DFT results

## AlGa₄Sb₅ [R3m, rhombohedral], Mg_Al
HSE results
acceptor level (-1/0) above Ev: 0.02 eV
acceptor level (-1/0) below Ec: 0.94 eV

## ScAu2In [Fm-3m], (100) surface, ending in 2 Au over ScIn and, on the other side, ending in ScIn over 2 Au
r²SCAN results
average surface formation energy: 1.31 J/m2
average tensile surface stress (τ11 + τ22)/2: 1.4 N/m

## SbPS₄ [P-1, triclinic], As_S, site 2i at 0.2 0.87 0.75
r2SCAN+rVV10 with HSE06 band edges results
zero-phonon line energy E_ZPL for capture of an electron by the defect with charge 0: 1.71 eV
lattice reorganization energy λ (e⁻ capture, initial q = 0): 0.72 eV
mean energy of the phonons coupled to electron capture by a center of charge 0: 25 meV
classical CC-diagram barrier to nonradiative electron trapping by a defect of charge 0: 0.34 eV
vertical emission energy for radiative electron capture by the 0 state: 0.99 eV
300 K emission peak width (FWHM) for capture of a CBM electron by the 0 charge state: 0.47 eV

## (100)-oriented CdHgTe₂ surface [P-4m2, tetragonal], top layer a half-occupied layer of HgTe, then CdTe
r2SCAN+rVV10 results
surface formation energy: 0.38 J/m2

## YRbS₂ [R-3m, rhombohedral], Y_Rb, in the growth that favours it most
r2SCAN+rVV10 with HSE06 band edges results
remark: further charges may be stable
energy of formation for net charge +2 with the electron chemical potential at the VBM: -3.66 eV
energy of formation for net charge +1 with the electron chemical potential at the VBM: -1.07 eV

## orthorhombic Ta₃N₅, P_Ta, site 8f at 0 0.13 0.56
r2SCAN with HSE06 band edges results
number of unpaired spins in charge state +4: 0.00
number of unpaired spins in charge state +3: 1
number of unpaired spins in charge state +2: 0.00
number of unpaired spins in charge state 0: 0.00

## (001)-oriented Ni₅O₁₂As₂ surface [C2/m, monoclinic], top layer 3 O, then As
r²SCAN results
electron work function: 6.81 eV

## Y2O3 [Ia-3], F migration by the vacancy mechanism, bixbyite, on O's site, paired with a vacancy of O, charge +3
r²SCAN results
remark: The guest and the vacancy have formal charges of one sign, so they may repel, and be kept together only by the definition
migration barrier for 3D diffusion: 1.11 eV
highest transition-state energy among solute hops: 1.00 eV